Calculated properties

* Ge9 Si1 Sn2 [P3m1]: optB88-vdW calculated energy gap 0.00 eV